Simulation summary

We ran r²SCAN+rVV10 on bis(acetylacetonato)dicarbonylruthenium adsorbed on a full inhibitor layer of (dimethylamino)trimethylsilane (bound by SiMe3(NMe2) → SiC5H14N* + ½ H2; 1.9 per nm²) on clean (0001) facet of Ru (slab cell with a surface area of 1.57 nm²) (remark: the inhibitors move aside, over an unknown barrier) and found that its shortest distance from the molecule's O to the surface's Ru is 2.10 Å, its shortest distance from the molecule's C to the surface's Ru is 1.98 Å, its height of the precursor's Ru relative to the undisturbed layer's topmost non-H atom is -1.8 Å and its net charge of the adsorbed molecule by Bader charge analysis is -1.54 e.